DFT results

Calculations on the Ge$_{\mathrm{Si}}$-C$_{\mathrm{i}}$ complex in Si (charge -1, spin 1/2, about Cs symmetry, nucleus: Si with 4 Si at 2.32 to 2.36 Å, 3.69 Å from the atom with the most spin, mean of 2 alike) with PBEsol on HSE06 geometries (remark: the isotropic part lacks core polarization) yield a ²⁹Si isotropic hyperfine coupling constant of -13.8 MHz and an axial spin-dipolar term b of the ²⁹Si A-tensor (A∥ = a$_{iso}$ + 2b) of -2.29 MHz.
With r²SCAN on HSE06 geometries, we obtain for the C$_{\mathrm{N}}$-Ge$_{\mathrm{Si}}$ complex in beta-Si$_3$N$_4$ in P6$_3$/m (charge 0, spin 1/2, on the N site with 3 Si at a mean 1.73 Å, about Cs symmetry, nucleus: Si with 3 N at 1.73 Å and 1 C at 1.80 Å, 1.8 Å from the atom with the most spin, mean of 2 alike) (remark: the isotropic part lacks core polarization) a ²⁹Si isotropic hyperfine coupling constant of 38.2 MHz and an axial spin-dipolar term b of the ²⁹Si A-tensor (A∥ = a$_{iso}$ + 2b) of -1.31 MHz.
Calculations on the Si$_{\mathrm{i}}$ defect in 4H-SiC (4H polytype, charge -1, spin 1/2, about C1 symmetry, nucleus: Si with 4 C at 1.82 to 1.91 Å and 1 Si at 2.48 Å, 2.48 Å from the atom with the most spin) with r²SCAN on HSE06 geometries (remark: this charge is never the stable one; the isotropic part lacks core polarization) yield a ²⁹Si isotropic hyperfine coupling constant of -17.5 MHz and an axial spin-dipolar term b of the ²⁹Si A-tensor (A∥ = a$_{iso}$ + 2b) of -0.09 MHz.
Calculations on a vacancy of O next to a vacancy of Si in Si2N2O in Cmc21 (charge 0, spin 1, about C1 symmetry, nucleus: Si with 1 O at 1.62 Å and 3 N at 1.70 to 1.74 Å, 3.4 Å from the atom with the most spin) with r²SCAN on HSE06 geometries (remark: the ground state is unsure; the isotropic part lacks core polarization) yield a ²⁹Si isotropic hyperfine coupling constant of 17.0 MHz and an axial spin-dipolar term b of the ²⁹Si A-tensor (A∥ = a$_{iso}$ + 2b) of -0.73 MHz.